First-principles data

amorphous ternary oxide containing indium and gallium in a mole ratio of 2 to 1, In atom (bonded to 5 O; 2.64 Å from the defect) at interstitial H (charge +1; as a hydroxyl; nearest metals In at 2.5 Å, In at 2.6 Å, In at 2.7 Å, In at 2.7 Å and Ga at 3.2 Å); LAK on r2SCAN geometries (remark: such values missed their lab check, which had only other elements; a learned potential made the glass); nuclear quadrupole interaction constant C_Q(¹¹⁵In): 124 MHz
amorphous Al2O3 with 7.2 OH per nm², surface Al atom (bonded to 4 O, and to N of the adsorbate; 1.0 Å below the adsorbate-free surface's top heavy atom) beside intact adsorbed Ta(NMe2)5, coverage 0.45 per nm²; r2SCAN ΔSCF on r2SCAN+rVV10 geometries (remark: its lab check passed, but had no case like this; one small patch, and a learned potential made the glass; the surface is metastable, as it has a lower form; partly dissociated, with a bond stretched by over 18%; its calibration, in a metal, may not carry over; at best metastable, as a reacted form is lower; a bond of the surface opens); Al 2p3/2 core ionization energy (relative to the vacuum level of the surface with no adsorbate, calibrated using one experimental peak): 79.38 eV
amorphous ternary oxide containing indium and gallium in a mole ratio of 3 to 1, In atom (bonded to 4 O; 3.67 Å from the defect) at an O vacancy (charge 0; the missing O was bonded to 3 In and 1 Ga; nearest metals In at 1.7 Å, In at 2.0 Å, Ga at 2.4 Å, In at 2.7 Å and In at 3.6 Å); r2SCAN (remark: such values missed their lab check, which had only other elements; a learned potential made the glass); nuclear quadrupole interaction constant C_Q(¹¹⁵In): 199 MHz; η (EFG): 0.85
amorphous HfO2 on an amorphous InGaZnO4 substrate, Hf atom (bonded to 8 O at 2.09 to 2.75 Å; 1.8 Å from the defect's centre; 1.2 Å into the amorphous HfO2 from the interface) at an O vacancy (charge +2; 1.9 Å into the amorphous HfO2 from the interface) in a stack; r2SCAN ΔSCF on HSE06 geometries (remark: atoms' shifts narrowly missed their lab check; one small model of the interface; includes a wider rearrangement of the stack; atoms move off their sites; the defect has rebonded away from its first site; the frozen core made Hf's shifts 21% too large in test molecules); Hf 4f core-level shift relative to the same atom in the defect-free structure: 0.65 eV
amorphous In-Ga-Zn oxide (In:Ga:Zn = 2:3:1), Ga atom (bonded to 5 O; 3.62 Å from the defect) at an O vacancy holding one H (charge -1; as H on metal; the missing O was bonded to 1 In, 2 Ga and 1 Zn; nearest metals In at 1.6 Å, Ga at 2.0 Å, Ga at 2.1 Å, Zn at 2.7 Å and Ga at 3.5 Å); r2SCAN (remark: not checked against measurements; a learned potential made the glass; it may ionize in a larger cell; metals trap two of the electrons, and in HSE06 such forms are almost never as stable as charge +1; without the cell's charged background, about 0.2 eV higher per unit of positive charge; with the core hole its sign may differ); initial-state gallium 1s core-electron binding energy minus its mean value in the film without defects: -0.19 eV; Ga 1s binding energy shift without final-state effects, relative to the same atom in the absence of the defect: 0.13 eV
α-Ga2O3 (R-3c) containing 1.3×10²¹ cm⁻³ substitutional H on O sites (2.08% site fraction), periodic dopants in the neutral charge state, lattice vectors of the r2SCAN-relaxed undoped host, spin-orbit effects omitted; TASK on r2SCAN geometries (remark: the same calculation in HSE06 missed its lab check); rigid-band conductivity effective mass of the pure host at the same free-electron density: 0.447 m_0; unscreened plasma frequency ħω_p (rigid-band model of the undoped host, same electron density): 2.00 eV
IGZO (InGaZnO4) (space group P2/m), N–H complex (N_O–H_i), cation-ordered structure, O site coordinated by 2 Ga + 2 Zn, average distance 2.03 Å, total magnetic moment 1 μB for q = +1 and 0 μB for q = 0, metastable configuration for q = 0; HISS (remark: one charge is never the lowest (negative U); the pair isn't bound at some charges; this method missed its lab check); donor level (+/0) above E_v: 2.04 eV; donor level (+/0) below E_c: 2.00 eV
adsorbate-free Pt(111) surface, ordered monolayer of the carboxylic acid C7H5F9O2 (R-COOH → RCOO* + ½ H2, R = 1H,1H,2H,2H-perfluorohexyl), molecular coverage 3.75 nm⁻², 1 per periodic cell; rev-vdW-DF2 (remark: this kind of calculation missed its lab check); height of the monolayer's topmost atom above that of the uncoated surface, excluding hydrogen atoms: 10.3 Å
bare copper (100) substrate, band of the symmetric C-H stretch of CH3 bonded to N (2 modes per cell) at the reacting site after the step SiMe3(NMe2) → SiMe3* + NMe2*, cell covering 1.0 square nanometres; rev-vdW-DF2 (remark: not checked against measurements; the product may have lower forms); integrated IR absorption intensity per cell, polarised along the surface normal: 4.2 km/mol
tungsten mononitride (WN) (space group Pm-3m), O bound to the N vacancy, O coordinated by 4 W, vacancy formation energy included, O from H2O releasing H2, removed N referenced to elemental N; PBEsol on rescaled r2SCAN geometries (remark: not checked against measurements); dissolution energy neglecting zero-point vibrations: 0.62 eV; E_sol incl. r2SCAN ZPE: 0.41 eV
amorphous In-Zn oxide (In:Zn = 2:1), Zn atom (bonded to 4 O; 2.36 Å from the defect) at interstitial H (charge +1; as a hydroxyl; nearest metals Zn at 2.4 Å, In at 2.8 Å, In at 2.8 Å, In at 2.9 Å and In at 3.2 Å); HSE06 on r2SCAN geometries (remark: such values missed their lab check; a learned potential made the glass); nuclear quadrupole coupling constant C_Q of ⁶⁷Zn: 26.5 MHz
amorphous ternary oxide containing indium and zinc in a mole ratio of 1 to 2, O atom (of those within 4 Å) whose 1s level changes most at an O vacancy holding one H (charge +1); LAK on r2SCAN geometries (remark: such values missed their lab check; a learned potential made the glass; some sites include a lasting rearrangement of the glass); mean absolute nuclear quadrupole coupling constant C_Q of oxygen-17 across the 5 sites bonded to 1 indium and 3 zinc neighbours: 2.35 MHz
amorphous-phase MgSiO3, reaction Mg-O + H2 → Mg-H + H-O of one molecule with one Mg-O bond, at one 1.91 Å Mg–O bond chosen for a low-energy transition state, attacked Mg bonded to 5 O, leaving O bonded to 1 Si and 2 Mg at 88° and 170° to that bond, in the product; r2SCAN+rVV10 (remark: a learned potential made the glass; other bonds change too; the attacked bond doesn't fully break); Bader charge on Mg at the site of attack: 1.69 e; QTAIM charge of the leaving O atom: -1.51 e; AIM charge on the attacking hydrogen atom from the reactant molecule: -0.74 e; net atomic charge of the transferred H from Bader analysis: 0.65 e
alpha-quartz silica (space group P3221), P–Sn complex (P_Si–Sn_Si), lowest-energy configuration for each charge state; DD-r2SCAN (remark: not checked against measurements); relaxation volume of the defect with charge 0: 16.7 Å3
amorphous In-Ga oxide (In:Ga = 1:5), Ga atom (neighbours O at 1.78, 1.83, 1.87 and 1.88 Å; nearest metal Ga at 2.98 Å; 7.32 Å from the defect) at an O vacancy holding one H (charge 0; as H on metal; the missing O was bonded to 3 Ga; nearest metals Ga at 1.9 Å, Ga at 1.9 Å, Ga at 2.5 Å, Ga at 3.3 Å and Ga at 3.5 Å); r2SCAN (remark: a learned potential made the glass; this form is never the stable one in HSE06); local s spin magnetization inside the PAW sphere: 0.003 electrons; on-site p spin magnetisation within the PAW radius: 0.004 electrons; on-site d spin population (PAW sphere): 0.001 electrons
the aqueous cleavage of the Sn-O bond of SnF3-OSi(OH)3 (a cluster model of a silicate of Sn) by F⁻, 3 further explicit waters, etchant at 1 mol/L, a path on which the metal first binds the new group; ωB97M-V/C-PCM//B3LYP-D4 (remark: this method missed its lab check; rough, as its top isn't a saddle; the metal has fewer neighbors than in many solids, so may react far more easily than its film; the metal may hold too few waters; ωB97M-V's barriers on metals are below measured ones; forms with a further bridge, which can be much lower, were left out); Gibbs free energy barrier at 25 °C (largest rise from the reactants or any preceding minimum): 72.4 kJ mol⁻¹; log10 of the per-bond transition state theory rate in s⁻¹ at 25 °C in 1 M etchant: 0.1
amorphous In-Ga-Zn oxide (In:Ga:Zn = 1:1:2), O atom (bonded to 1 In, 1 Ga and 2 Zn; 3.48 Å from the defect) at interstitial H (charge -1; as a hydroxyl; nearest metals Zn at 2.5 Å, Zn at 2.5 Å, Zn at 2.7 Å, Ga at 2.8 Å and In at 3.1 Å); r2SCAN (remark: such values missed their lab check; a learned potential made the glass; it may ionize in a larger cell; metals trap two of the electrons, and in HSE06 such forms are almost never as stable as charge +1; includes a lasting rearrangement of the glass); C_Q (e²qQ/h) of ¹⁷O: 3.60 MHz; η (EFG): 0.87
scandium trialuminide (Al3Sc) (space group Pm-3m), indium atoms randomly occupying aluminum lattice sites, 33% of Al sites, equivalent to 25.0 per 100 total lattice sites; PBEsol; root-mean-square displacement of atoms from their ideal lattice positions: 0.08 Å; maximum principal strain across cells, referenced to the volume-matched perfect crystal, with an uncertainty of up to 2 percentage points: 0.1 %
Ge(100)-(2×1), with one OH and one H on each dimer, and every OH on the same side of the row, etch step (*Ge)2(*GeH)Ge(OH) + H2O(g) → (*Ge)2Ge(OH)2 + *GeH2 (H2O breaking the Ge-Ge dimer bond), at the Ge that starts bonded to O at 1.80, Ge at 2.44, Ge at 2.45 and Ge at 2.51 Å, whose 2.51 Å bond breaks, 1.28 nm² cell; r2SCAN+rVV10 (remark: not checked against measurements); energy of adsorption before reaction (negative = favourable): -0.70 eV; energy of the product state with respect to the non-interacting reactants: -0.23 eV
boron nitride (BN) (space group F-43m), O–vacancy complex (O_N–V_B), charge 0, spin 1, about C3v symmetry, nucleus: O with 3 B at 1.53 Å, part of the defect, 2.8 Å from the atom with the most spin; HSE06; oxygen-17 hyperfine interaction tensor eigenvalue closest to zero: 3.95 MHz; ¹⁷O HFC principal value A_ii (second largest in magnitude): 3.95 MHz; oxygen-17 hyperfine interaction tensor eigenvalue farthest from zero: 4.16 MHz; core-polarisation term of the isotropic ¹⁷O HFCC: 0.17 MHz
Si-H bond cleavage in Si(GeH3)3-H (SiGe cluster model) by aqueous NH2O⁻, extra explicit waters: 3, etchant: 1 M, mechanism: associative; PBE0-D3(BJ)/SMD//B3LYP-D4 (remark: this method missed its lab check; the change with temperature is unreliable); log10 of the per-bond transition state theory rate in s⁻¹ at 80 °C in 1 M etchant: 0.5
amorphous In-Ga-Zn oxide (In:Ga:Zn = 5:1:6), O atom (neighbours Ga at 1.86 Å (which has 4 O), Zn at 2.03 Å (3 O), In at 2.15 Å (6 O), Zn at 2.45 Å (5 O); 3.5 Å from the defect) at an O vacancy with one H 3.7 Å away (charge -1; as H on metal; the missing O was bonded to 2 In and 2 Zn; the metals nearest to the vacant site are Zn at 1.8 Å, In at 2.0 Å, Zn at 2.3 Å, In at 2.7 Å and In at 3.4 Å); HSE06 on r2SCAN geometries (remark: such values missed their lab check; a learned potential made the glass; it may ionize in a larger cell; metals trap two of the electrons, and in HSE06 such forms are almost never as stable as charge +1); C_Q (e²qQ/h) of ¹⁷O: 4.34 MHz; η (EFG): 0.74
hexagonal La2O3 with a bare (0001) surface, Si atom (in Cl3Si; bonded to 3 Cl, and to O of the surface) of reacted SiCl4 (split into Cl3Si (on La and O) and Cl (on La)), at a coverage of 0.83/nm²; r2SCAN ΔSCF on r2SCAN+rVV10 geometries (remark: not checked against measurements; other products may be lower; a little less sure, as it converged slowly); E_B(Si 2p3/2) − E_B(Si 2p3/2 of Si bonded to 4 Cl in gas-phase SiCl4): -2.01 eV; Si 2p3/2 final-state shift (screening part only) vs. Si bonded to 4 Cl in SiCl4(g): -0.98 eV
amorphous In-Ga-Zn-O (In:Ga:Zn = 2:1:3), O atom (bonded to 4 Zn; 3.41 Å from the defect) at an O vacancy (charge 0; the missing O was bonded to 2 In and 1 Zn; nearest metals In at 1.7 Å, In at 2.2 Å, Zn at 2.4 Å, In at 3.0 Å and In at 3.1 Å); LAK on r2SCAN geometries (remark: such values missed their lab check; a learned potential made the glass); C_Q (e²qQ/h) of ¹⁷O: -2.05 MHz